Computed values

| Crystal | Symmetry | Case | Functional | Result |
|---|---|---|---|---|
| Mg2SrP2 | P-3m1 | - | r2SCAN + SOC | Seebeck coefficient at zero doping and T = 900 K -378 μV/K |
| CuMgLaP2 | P3m1 | - | HSE06 + SOC | relaxation-time-normalized electrical conductivity of the undoped crystal at 600 K 0.00040 ×10¹⁸ per Ω m s; relaxation-time-normalized electrical conductivity of the undoped crystal at 900 K 0.022 ×10¹⁸ per Ω m s |
| CuRbC2 | P42/mmc | free carriers (electrons) | HSE06 + SOC | maximum power factor per unit relaxation time (PF/τ) at 300 K 12 ×10¹⁰ W/(m K² s); maximum power factor per unit relaxation time (PF/τ) at 600 K 31 ×10¹⁰ W/(m K² s); maximum power factor per unit relaxation time (PF/τ) at 900 K 52 ×10¹⁰ W/(m K² s) |
| HfZrSeS5 | Pm | at 600 K | r2SCAN+rVV10 | median group velocity of heat-carrying phonons along the direction of lowest thermal conductivity 1.6 km s⁻¹; median heat-carrier lifetime in the least thermally conductive direction 34 ps |